Calculated properties

| Formula | Space group | Case | Method | Remark | Result |
|---|---|---|---|---|---|
| Au2InAlSe4 | I-4 | - | TM | doubtful: it includes the strain energy of another functional's geometry | formation energy -0.26 eV per atom |
| tetragonal Al3Au4Ga | #123 | on the lattice of Rh4GaAl3 | PBEsol | - | calculated band gap 0.00 eV |
| trigonal CaP2Zn2 | #164 | +3% uniaxial strain along [11-20] | optB88-vdW | - | calculated band gap 0.61 eV |
| hexagonal CaPtSi2 | #194 | - | r²SCAN+rVV10 | - | density of states within about 0.2 eV of the Fermi level 0.354 states/eV per atom |
| hexagonal CuPd2 | #194 | - | TPSS | - | volume 13.9 Å³ per atom |
| Hf2BiN | P63/mmc | - | PBEsol | - | formation energy -0.93 eV per atom |
| trigonal C2HfSi | #156 | - | PBEsol | - | elastic Debye temperature 410.5 K |
| triclinic Cr2MnSe4 | #2 | - | WC | - | largest spin moment on one atom 3.748 μB |